r2SCAN with semicore states predicts that an O atom (bonded to 3 Ga at 1.80 to 2.18 Å) in Ga-Zn-O in the amorphous phase (Ga:Zn at. ratio 5:1) (sample 5, generated by quenching, no defect introduced) (remark: such values missed their lab check; a learned potential made the glass; the sign means little, as η is near 1) has a C_Q (e²qQ/h) of ¹⁷O of 5.06 MHz. r2SCAN-D4/SMD//B3LYP-D4 gives the aqueous cleavage of the Sc-O bond of ScCl2(H2O)-OSc(OH)2(H2O) (a cluster model of Sc2O3) by H3PO4 (3 further explicit waters, etchant at 1 mol/L, a path on which the metal first binds the new group) (remark: this method missed its lab check; the change with temperature is unreliable; the metal has fewer neighbors than in many solids, so may react far more easily than its film; the metal may hold too few waters; ωB97M-V's barriers on metals are below measured ones; forms with a further bridge, which can be much lower, were left out) a base-10 logarithm of the per-bond Eyring rate in s⁻¹ at 80 °C and an etchant concentration of 1 mol L⁻¹ of 7.1 and a base-10 logarithm of the per-bond Eyring rate in s⁻¹ at 160 °C and an etchant concentration of 1 mol L⁻¹ of 7.9. LDA on r2SCAN+rVV10 geometries predicts that a free-standing (101) film of 6 cation layers cut from tetragonal (P42/nmc) ZrO2 (indexed on a 3.6 × 3.6 × 5.2 Å cell, bare, doped with 1 Ta for Zr and 1 N for O per 45 Å² cell, dopants in the second cation layer) (remark: not checked against measurements) has a ΔE_sol for host + monoclinic TaON → doped host + monoclinic ZrO2 of 0.678 eV per Ta and a vacuum-level offset of the doped film minus that of the undoped film (dopant-side face relative to the opposite face) of -0.76 eV. rev-vdW-DF2 predicts that NH3 adsorbed on Ru(0001) precovered with 11.8 F per nm² (1.02 nm² cell) has a d(N_ads–Ru_surf), shortest of 2.13 angstrom and an internal N-H bond length of the adsorbate of 1.03 angstrom. RPBE//rev-vdW-DF2 predicts that the elementary step SiH3N(CH3)2* → SiH2N(CH3)2* + H* on the Ni/Si-terminated NiSi(111) surface precovered by 1.9 Me-amd nm⁻² (1.54 nm² cell, Me-amd: N,N'-dimethylacetamidinate) (remark: the layer rearranges into a higher form than its reference, and a lower one may exist; an adsorbed state may be short-lived; the search may have missed a lower arrangement of the layer; the reactant is unbound in this method, so this means little) has an intrinsic activation energy of the surface step, from the adsorbed reactant of 0.32 eV. HSE06 hybrid DFT predicts that the Zn–Ca complex (ZnGa–CaGa) in wurtzite GaN (charge -1, spin 1/2, about Cs symmetry, nucleus: Ga with 4 N at 1.91 to 1.96 Å, 3.42 Å from the atom with the most spin, mean of 2 alike) has a ⁶⁹Ga quadrupole coupling constant of -11.8 MHz, a η of 0.62, an integrated spin magnetization in the atom's Voronoi volume of -0.002 electrons and a net p-electron spin within the atom's projector augmented-wave sphere of -0.001 electrons. HSE06 on r2SCAN geometries gives an O atom (neighbours Ga at 1.85 Å (which has 5 O), In at 2.09 Å (4 O), In at 2.12 Å (6 O); 3.87 Å from the defect) at interstitial H (charge -1; as H on metal; nearest metals Ga at 1.6 Å, In at 2.0 Å, Zn at 3.0 Å, Ga at 3.1 Å and In at 3.5 Å) in In-Ga-Zn oxide (amorphous, 2:3:1 metal atomic ratio) (remark: such values missed their lab check; a learned potential made the glass; usually not the lowest form at this charge; includes a lasting rearrangement of the glass) a C_Q (e²qQ/h) of ¹⁷O of 5.00 MHz and a quadrupole asymmetry parameter η of 0.44. optB88-vdW//rev-vdW-DF2 predicts that the elementary step Mo((CH3)3CN)2Cl2* → Mo((CH3)3CN)2Cl* + Cl* on an Al-precovered (14.3 nm⁻²) Mo(110) slab (surface cell area 1.75 nm²) (remark: the same calculation in rev-vdW-DF2 missed its lab check on clean surfaces' barriers; the clean surface's value is doubtful) has a transition-state energy relative to that on the clean surface, both referenced to the gas phase of 2.69 eV. LDA on r2SCAN+rVV10 geometries predicts that a wurtzite Al0.67Sc0.33N(0001) thin-film capacitor with its top and bottom Mo(110) electrodes shorted together (8 cation planes thick, ordered alloy with zigzag chains of the rarer cation, bcc Mo strained to fit the film, abrupt single-domain model, with 1/3 N removed and 1/3 O added for each outermost cation at its top interface, at the top electrode) (remark: the same calculation in r2SCAN+rVV10 missed its lab check; includes any change in the interface's bonding) has a switching-induced shift of the electron injection barrier (P away from minus toward the electrode) of 0.20 eV. rev-vdW-DF2 gives solid Pb(C15H27Si)2 (C15H27Si has SMILES Cc1c(C)c([Si](C)(C)C(C)(C)C)[c-](C)c1C) (molecular crystal, sp. gr. P21/c, Z_prim = 2, one ordered configuration of the disordered crystal) (remark: this method missed its lab check on differences between like compounds; this functional's sublimation energies depend on the pseudopotentials) an electronic sublimation energy (no vibrational corrections) of 166.7 kJ/mol, an approximate solid-to-gas enthalpy change at 298 K (static energy change − 2RT) of 161.7 kJ/mol, an energy required to separate the crystal into isolated molecules frozen at their crystal geometry of 175.2 kJ/mol and a ΔE_intra (crystal conformation → relaxed gas-phase conformation) of -8.5 kJ/mol. LAK with a full core hole on r2SCAN geometries predicts that an O atom (neighbours Zn at 1.95 Å (which has 4 O), Zn at 1.96 Å (3 O), Zn at 2.05 Å (3 O), In at 2.13 Å (5 O); 3.35 Å from the defect) at an O vacancy (charge 0; the missing O was bonded to 1 In and 2 Zn; nearest metals Zn at 1.6 Å, In at 1.8 Å, Zn at 2.1 Å, Zn at 3.8 Å and In at 4.0 Å) in InGaZnO4 (amorphous, low density, 5.24 g/cm³) (1 eV broadening, energies calibrated against the measured ZnO peak) (remark: not checked against measurements; a learned potential made the glass) has a X-ray absorption cross-section σ at O K-edge peak 1 of 4 of 0.94 Mb, an O K-edge XAS intensity at the top of peak 2 of 4 (as a cross section) of 0.69 Mb, a maximum cross-section of the 3rd of 4 peaks in the O K-edge absorption spectrum of 0.50 Mb and an O K-edge XAS peak cross-section (peak 4 of 4) of 0.39 Mb. r2SCAN+rVV10 on rev-vdW-DF2 geometries predicts that an ordered monolayer of the carboxylic acid C7H5F9O2 (R-COOH → RCOO* + H*, R = 1H,1H,2H,2H-perfluorohexyl, H* on a surface anion) on pristine m-WO3(001) (molecules packed at 3.69 per nm², 2 to a cell) (remark: this kind of calculation missed its lab check; such changes were mostly too negative; protons moved, so the layer isn't quite the equation's product) has a work function shift ΔΦ on coating (vacuum-level step, excluding band bending) of -0.67 eV. HSE06 hybrid DFT gives interstitial H near the Si(001)/Al2O3 interface (depth 7.9 Å into Si measured from interface 2, the lower Si(001) face facing Al2O3, 2 Si bonding partners at charge +1, 1 Si at charge -1) (remark: one site in one model; this method missed its lab check) a Fermi contact coupling of 29Si at the atom carrying the most spin, charge state 0 of -128.3 MHz. PBEsol + Landauer transport predicts that Zn solute at the fcc Rh Σ3 (112)[1-10] STGB (substituted for Rh, areal solute concentration 2.83 atoms/nm²) (remark: the same calculation in r2SCAN missed its lab check on pure metals' clean boundaries; may not be converged) has an excess specific resistance relative to the clean boundary of 0.109 fΩ m², an AR of 0.494 fΩ m², a R̄ of 53.2 % and an areal Landauer conductance of 1.077 ×10¹⁵ S/m². r2SCAN meta-GGA gives a Zn atom (bonded to 4 O; 3.87 Å from the defect) at an O vacancy (charge 0; the missing O was bonded to 2 Ga and 1 Zn; nearest metals Ga at 1.5 Å, Ga at 1.7 Å, Zn at 2.5 Å, Ga at 3.5 Å and Ga at 3.8 Å) in amorphous Ga-Zn oxide (Ga:Zn = 1:1) (remark: not checked against measurements; a learned potential made the glass; with the core hole its sign may differ) an initial-state Zn 1s core-level shift (CLS) from the mean Zn binding energy in the defect-free film of 0.41 eV and an initial-state ΔBE(Zn 1s) vs. the same atom without the defect of -0.07 eV. r2SCAN meta-GGA gives the Mg–Hf complex (MgAl–HfAl) in sapphire (Al2O3) (charge 0, atom: Mg with 6 O at 1.90 to 2.14 Å, part of the defect) a ground-state partial charge on magnesium from Bader analysis of 1.66 e. HSE06 on r2SCAN geometries gives a Zn atom (neighbours O at 1.92, 1.96 and 1.99 Å; H at 1.61 Å; nearest metal Zn at 2.84 Å; 1.61 Å from the defect) at an O vacancy holding two H (charge 0; as two H on metals; the missing O was bonded to 4 Zn; nearest metals Zn at 1.6 Å, Zn at 2.1 Å, Zn at 2.1 Å, Zn at 2.7 Å and Zn at 3.5 Å) in Ga-Zn-O in the amorphous phase (Ga:Zn at. ratio 1:5) (remark: such values missed their lab check; a learned potential made the glass; includes a lasting rearrangement of the glass) a ⁶⁷Zn NQCC (C_Q) of 14.9 MHz and a quadrupole asymmetry parameter η of 0.59. ωB97M-V/SMD//B3LYP-D4 predicts that the first transition state in the aqueous oxidation of the Ge-Ge bond of Ge(OH)3-GeH3 (a cluster model of germanium) by peracetic acid with HF (3 further explicit waters, etchant at 1 mol/L, its parts already together, multistep oxidation; at this point: Ge-F forms) has a Ge-Ge WBO (bond to leaving group) of 0.92, an intrinsic atomic orbital (IAO) charge on the Ge center of 1.32 e, a leaving Ge atom charge (IAO) of 0.33 e and a WBI(Ge–F, forming) of 0.07. PBE0-D3(BJ)/SMD//B3LYP-D4 predicts that the aqueous oxidation of the Si-Si bond of SiHF2-SiH3 (a cluster model of silicon) by ClO⁻ (3 further explicit waters, etchant at 1 mol/L, multistep oxidation) (remark: this method missed its lab check; the vibrations don't confirm a saddle) has a free energy of the Si–O bond-forming transition state TS1 relative to the isolated reactants at 25 °C of 34.8 kJ/mol. r2SCAN ΔSCF on r2SCAN+rVV10 geometries gives a surface Co atom (bonded to 9 Co, and to Cl and Ge of the adsorbate; 0.1 Å above the adsorbate-free surface's top heavy atom; one of 2 alike) beside reacted GeCl4 (split into Ge (on Co) and 4 × Cl (on Co)) on clean Co(0001) (adsorbate coverage of 1.19 per nm²) (remark: its lab check passed, but had no case like this; its calibration, in a metal, may not carry over; other products may be lower; about the mean of a spin-split line) a BE(Co 2p3/2) relative to the Fermi edge with single-line experimental calibration of 778.27 eV. optB86b-vdW on r2SCAN geometries gives Sn migration by the vacancy mechanism in NiAl (Pm-3m) (starting from Sn on Ni's site and a vacancy of Ni, whose lowest pair has Sn moved to Al's site) (remark: not checked against measurements; an upper bound; activation energies built on it missed their lab check) a 3D migration barrier of 2.40 eV and an E_saddle,max (solute hops) − E_min (solute–vacancy pair) of 1.26 eV. DD-PBE0 on HSE06 geometries gives the Li–Ge complex (LiAl–GeAl) in 2H-AlN (charge +1, spin 1, about C1 symmetry, nucleus: Al with 4 N at 1.87 to 1.90 Å, 4.62 Å from the atom with the most spin) (remark: the ground state is unsure) a ²⁷Al quadrupolar coupling constant of 5.10 MHz and an integrated spin magnetization in the atom's Voronoi volume of -0.004 electrons. RPBE ΔSCF on r2SCAN+rVV10 geometries predicts that a surface Ti atom (bonded to H and 8 Si, and to Si of the adsorbate; 0.1 Å above the adsorbate-free surface's top heavy atom) beside intact adsorbed SiH3(NiPr2) on pristine (001) facet of C54-type TiSi2 (adsorbate coverage of 0.64 per nm²) (remark: its lab check passed, but had no case like this; the thin slab distorts; the surface is metastable, as it has a lower form; its calibration, in a metal, may not carry over; a bond of the surface opens) has a BE(Ti 2p3/2) relative to the Fermi edge with single-line experimental calibration of 453.85 eV. PW6B95-D3(BJ)//ωB97X-D3(BJ) gives the gas-phase ligand exchange between Ir(hfac)(CO)2 and Al(CH3)3 yielding Ir(CH3)(CO)2 and Al(hfac)(CH3)2 (hfac: hexafluoroacetylacetonate) (remark: not checked against measurements) an enthalpic barrier at 298 K from infinitely separated reactants along the singlet reaction path of 8.8 kJ/mol.